Simulation summary

According to r2SCAN meta-GGA, Cu-site Zn (Zn$_\text{Cu}$) in CuSn$_2$S$_4$ in I4$_1$/amd, no. 141 (on 1 of 4 sublattice sites) has a density of electronic states g(E) within roughly 0.4 eV on either side of the Fermi level of 0.390 states/eV per atom.
According to r2SCAN meta-GGA, Co$_5$Pd in P$\bar{3}$m1, no. 164 has a density of electronic states g(E) within roughly 0.4 eV on either side of the Fermi level of 0.821 states/eV per atom, an electron spin polarization in an energy window around E$_F$ of -66.39 % and a largest local spin magnetic moment μ$_{spin}$ of 1.947 Bohr magnetons.
According to DFT-LDA, Sc4ZrCu in P4/mmm has a density of electronic states g(E) within roughly 0.4 eV on either side of the Fermi level of 1.404 states/eV per atom.
According to TPSS, InB$_5$P$_3$As$_3$ in Cm, no. 8 has a density of electronic states g(E) within roughly 0.4 eV on either side of the Fermi level of 0.114 states/eV per atom.
At the optB86b-vdW level, Hf$_2$VSi$_2$Ge in Cmmm, no. 65 shows a density of electronic states g(E) within roughly 0.4 eV on either side of the Fermi level of 0.753 states/eV per atom.
At the HSE06 hybrid DFT level, YFeGe$_2$ in R$\bar{3}$m, no. 166 (remark: not the ground state; doubtful: the run may have ended in a false, metastable or unconverged electronic or spin state) shows a density of electronic states g(E) within roughly 0.4 eV on either side of the Fermi level of 0.356 states/eV per atom, an electron spin polarization in an energy window around E$_F$ of -31.03 % and a largest local spin magnetic moment μ$_{spin}$ of 2.915 Bohr magnetons.
At the AM05 level, TaRhNi2 in Amm2 shows a density of electronic states g(E) within roughly 0.4 eV on either side of the Fermi level of 0.491 states/eV per atom.
According to N12, Mn (elemental manganese) in P6$_3$/mmc, no. 194 has a density of electronic states g(E) within roughly 0.4 eV on either side of the Fermi level of 1.420 states/eV per atom.
At the vdW-DF-cx level, a neutral Se-site vacancy (V$_\text{Se}$) (site 3 of 4) in TaSn$_2$S$_2$Se$_4$ in P3m1, no. 156 (36-atom supercell) shows a density of electronic states g(E) within roughly 0.4 eV on either side of the Fermi level of 0.294 states/eV per atom.
At the optB86b-vdW level, V$_6$RhCo in Pm$\bar{3}$, no. 200 shows a density of electronic states g(E) within roughly 0.4 eV on either side of the Fermi level of 1.040 states/eV per atom.
At the HSE06 hybrid DFT level, Hf-site Y (Y$_\text{Hf}$) (4-fold site) in Hf$_6$PdAs$_2$ in P31m, no. 157 (on 1 of 18 sublattice sites) shows a density of electronic states g(E) within roughly 0.4 eV on either side of the Fermi level of 0.438 states/eV per atom.
According to HSE06 hybrid DFT, Sc-site Nb (Nb$_\text{Sc}$) in ScZr$_3$Ru$_4$ in R$\bar{3}$m, no. 166 (on 1 of 4 sublattice sites) has a density of electronic states g(E) within roughly 0.4 eV on either side of the Fermi level of 0.197 states/eV per atom.